First-principles data

When AuCuSn2 (P-3m1) is calculated with RPBE (remark: doubtful: it includes the strain energy of another functional's geometry), the formation energy is -0.06 eV/atom.
We ran DFT-PBE on Ge2Sb2Te5 (P-1, no. 2) (P-1 chemical order, 50% hetero-pairs) (remark: doubtful: it includes the strain energy of another functional's geometry) and found that its formation energy is -0.06 eV/atom. As measured, Ge2Sb2Te5 (layered tetradymite-like, P-3m1) has a formation enthalpy of -96.16 kJ/mol, or -0.1107 eV/atom (298 K, silver-saturated, extrapolated from 455-505 K, EMF of galvanic cells).
When HfZrGe2O8 (Pmm2) is calculated with SevenNet-l3i5 (machine-learned potential), the formation energy is -2.16 eV/atom.
We ran DFT (LDA) on Au5HCl4 (I4/mmm, no. 139) (remark: doubtful: it relaxed to a cell whose proportions differ from the given one's by over 8%) and found that its formation energy is -0.08 eV/atom.
We ran WC on W4S7Se (Cm, no. 8) (remark: doubtful: it includes the strain energy of another functional's geometry) and found that its formation energy is -0.87 eV/atom.
When MgY2Se4 (P-6m2) is calculated with PET-OMat-S (machine-learned potential), the formation energy is -1.48 eV/atom.
We ran PBE+D3(BJ) on In2GaSb3 (Imm2, no. 44) (remark: doubtful: it includes the strain energy of another functional's geometry) and found that its formation energy is -0.06 eV/atom.
When CaAl2HfO6 (R32, no. 155) is calculated with DFT-PBEsol, the formation energy is -3.11 eV/atom.
When RuWO5 (Amm2, no. 38) is calculated with DFT-PBE (remark: doubtful: it includes the strain energy of another functional's geometry), the formation energy is -1.59 eV/atom.
When In6PAs3Sb2 (P3m1, no. 156) is calculated with DFT-PBE, the formation energy is -0.02 eV/atom.
We ran PBE+U on tavorite VPO4F and found that its formation energy is -2.71 eV/atom.
We ran DFT-PBEsol on In2Ga5AlP8 (P3m1, no. 156) and found that its formation energy is -0.34 eV/atom.
When SnC2O6 (C222, no. 21) is calculated with PW91 (remark: doubtful: it includes the strain energy of another functional's geometry), the formation energy is -0.78 eV/atom.
When BiPd (R-3m, no. 166) is calculated with PW91 (remark: doubtful: it includes the strain energy of another functional's geometry), the formation energy is -0.14 eV/atom.
We ran DFT (LDA) on PbTi2SnO6 (P4/mmm, no. 123) (remark: doubtful: it includes the strain energy of another functional's geometry) and found that its formation energy is -2.62 eV/atom.
When GaAlN2 (Cm, no. 8) (Cm chemical order, 44% hetero-pairs) is calculated with SevenNet-l3i5 (machine-learned potential), the formation energy is -0.98 eV/atom.